Calculated properties

| crystal | functional | Sc-C distance in the transition state (breaking bond) [Å] | magnitude of the transition state's imaginary frequency (rigid slab) [cm-1] | net Bader charge on the adsorbate in the transition state [e] | zero-point correction to the forward barrier [eV] |
|---|---|---|---|---|---|
| reaction Sc(cyclo[CCHCHCHCH])CpCl* → ScCpCl* + cyclo[CCHCHCHCH]* on Al/Sc-terminated Al3Sc(111) | rev-vdW-DF2 | 3.43 | 89 | -1.21 | 0.00 |